First-principles data

G0W0@ωB97X-D3(BJ)//ωB97X-D3(BJ) run on gaseous styrene finished: EB of occupied level 13 (numbered from the HOMO, degenerate levels grouped) = 18.5 eV, EB of occupied level 14 (numbered from the HOMO, degenerate levels grouped) = 19.7 eV
G0W0@ωB97X-D3(BJ)//ωB97X-D3(BJ) run on gaseous HfCl4(PH3), name: tetrachloro(phosphine)hafnium (remark: not checked against measurements) finished: EB of occupied level 13 (numbered from the HOMO, degenerate levels grouped) = 24.8 eV
G0W0@ωB97X-D3(BJ)//ωB97X-D3(BJ) run on gaseous Co(EtCp)F, name: (ethylcyclopentadienyl)fluorocobalt (remark: not checked against measurements) finished: EB of occupied level 13 (numbered from the HOMO, degenerate levels grouped) = 12.7 eV, EB of occupied level 14 (numbered from the HOMO, degenerate levels grouped) = 12.9 eV, EB of occupied level 15 (numbered from the HOMO, degenerate levels grouped) = 13.0 eV, EB of occupied level 16 (numbered from the HOMO, degenerate levels grouped) = 13.4 eV, EB of occupied level 17 (numbered from the HOMO, degenerate levels grouped) = 13.5 eV, EB of occupied level 18 (numbered from the HOMO, degenerate levels grouped) = 13.5 eV
G0W0@ωB97X-D3(BJ)//ωB97X-D3(BJ) run on gaseous Mo(MeCp)(CO), name: carbonyl(methylcyclopentadienyl)molybdenum (remark: not checked against measurements; a ground state's spin is unsure) finished: EB of occupied level 13 (numbered from the HOMO, degenerate levels grouped) = 14.6 eV, EB of occupied level 14 (numbered from the HOMO, degenerate levels grouped) = 16.9 eV, EB of occupied level 15 (numbered from the HOMO, degenerate levels grouped) = 17.0 eV, EB of occupied level 16 (numbered from the HOMO, degenerate levels grouped) = 17.8 eV, EB of occupied level 17 (numbered from the HOMO, degenerate levels grouped) = 18.2 eV, EB of occupied level 18 (numbered from the HOMO, degenerate levels grouped) = 21.5 eV